Computed values

Q: What does PET-OMat-S (machine-learned potential) give for SiPN3 (Amm2) (remark: doubtful: the cell is unstable against strain in DFT)?
A: The B0 is 218 GPa.